Calculated properties

When the Br_{Te} defect (site 2 of 2) in Sn6S2SeTe3 in C2/m, no. 12 (1 of 9 replaced) is calculated with r²SCAN+rVV10 (remark: doubtful: the cells may differ in a second way, such as a distortion that only some of them made, so their differences needn't come from the stated change), the ΔE_sub is -0.28 eV.
When SbAsTe3 in C2/m, no. 12 is calculated with HSE06+D3(BJ), the calculated widest band gap in the vicinity of the Fermi level is 0.484 eV and the calculated energy gap between occupied and unoccupied states is 0.484 eV.
When a (0001)-oriented Rh3Pt surface in P63/mmc, no. 194 (6.6 Å slab) is calculated with r²SCAN+SOC, the specific surface energy is 1.99 J/m^2.
We ran r²SCAN+rVV10 on a neutral P vacancy (next to 3 Cu) in Sr2CoCuP2 in P-6m2 (24-atom cell, from the pure elements) and found that its ΔE_f is 3.63 eV.
We ran HSE12s on a (100)-oriented Sc2Cu2Zn3 surface in C2/m, no. 12 (12.5 Å slab) and found that its near-Fermi-level density of states (DOS, window half-width ≈ 0.2 eV) is 0.537 states/eV per atom.
We ran PBEsol+D3 on RbLiH2Br4 in I222, no. 23 and found that its average electron effective mass is 0.34 m₀.
When Ba2Sr2P2O in I4/mmm, no. 139 is calculated with DFT-LDA, the average volume per atom is 26.7 A^3/atom.
When CaSc4Pd5 in P4/mmm, no. 123 is calculated with vdW-DF3-opt2, the calculated band gap is 0.00 eV.
When Lu substituting for La in LaCuO2 in P63/mmc (1 in 8) is calculated with r²SCANh, the calculated widest band gap in the vicinity of the Fermi level is 3.639 eV and the calculated energy gap between occupied and unoccupied states is 3.639 eV.
We ran PBEsol+U on Li4NpO5 in I4/m, no. 87 and found that its largest on-site spin moment is 0.985 μ_B.
When Nb6CN2 in P-31m, no. 162 is calculated with r2SCAN meta-GGA, the E_form is -0.91 eV/atom.
We ran MACE-MPA-0 (machine-learned potential) on Ni substituting for Cu in La2Pd3CuAl4 in P-4m2 (1 in 4) and found that its ΔE_sub is -0.32 eV.